| compound | space group | case | theory | remark | result |
|---|---|---|---|---|---|
| am-InGaZnO4 | - | In atom (neighbours O at 2.15, 2.17, 2.23 and 2.25 Å; nearest metal Ga at 2.96 Å; 3.87 Å from the defect) with the most spin in its sphere at an O vacancy holding one H (charge 0; as H on metal; the missing O was bonded to 2 In and 1 Ga; nearest metals Ga at 2.1 Å, Ga at 2.3 Å, In at 2.5 Å, In at 2.7 Å and In at 3.4 Å) | r2SCAN meta-GGA | a learned potential made the glass; it may ionize in a larger cell; this form is never the stable one in HSE06 | s-projected atomic spin population (PAW sphere) 0.204 electrons; α minus β p-electron population in the atom's PAW sphere 0.050 electrons; local d spin magnetization in the PAW sphere -0.003 electrons |
| alpha-quartz SiO2 | P3_221, no. 154 | interstitial F atom adjacent to a N-for-O substitution, +1 charge state, S = 1/2, symmetry close to C1 | HSE06 hybrid DFT | - | N↑ − N↓ summed over all F atoms 0.14 electrons; N↑ − N↓ summed over all N atoms 0.78 electrons; N↑ − N↓ summed over all O atoms 0.09 electrons; N↑ − N↓ summed over all Si atoms -0.01 electrons |